Simulation summary

Q: What does PBE+D3(BJ) give for In2SeS [R3m]?
A: The formation energy is -0.53 eV per atom.

Task: estimate the DFT (PBE) result for Co₂NiAl [I4/mmm, #139].
Answer: formation energy -0.22 eV per atom

Task: estimate the DFT (PBE) result for Nb₄CN₃ [Pm-3m, #221].
Answer: formation energy -0.91 eV per atom

Task: estimate the SevenNet-0+D3(BJ) (machine-learned potential) result for ordered Hf₀.₅Zr₀.₅SiO₄ [I-4m2, #119].
Answer: formation energy -3.24 eV per atom

Task: estimate the SevenNet-0 (machine-learned potential) result for In₃ScO₆ [R-3, #148] (R-3 site ordering, fraction of unlike pairs = 50%).
Answer: formation energy -2.07 eV per atom

Q: What does SevenNet-l3i5 (machine-learned potential) give for Ca₂InGe [Fmmm, #69]?
A: The formation energy is -0.52 eV per atom.

Q: What does PBE+D3(BJ) give for Zn3Bi2S2Cl8 [C2/m]?
A: The formation energy is -0.98 eV per atom.

Q: What does DFT (PBE) give for Cd2SSe [P3m1]?
A: The formation energy is -0.67 eV per atom.

Task: estimate the DFT (r2SCAN) result for LiAlSn₂O₆ [R3, #146] (remark: doubtful: it includes the strain energy of another functional's geometry).
Answer: formation energy -2.28 eV per atom

Q: What does DFT-LDA give for VTi₃Si₄ [Pm, #6]?
A: The formation energy is -0.77 eV per atom.

Task: estimate the DFT (r2SCAN) result for RbNbF3 [Pm-3m] (remark: doubtful: it includes the strain energy of another functional's geometry).
Answer: formation energy -2.33 eV per atom

Q: What does DFT (PBEsol) give for TiRuNiAl [P4mm, #99]?
A: The formation energy is -0.67 eV per atom.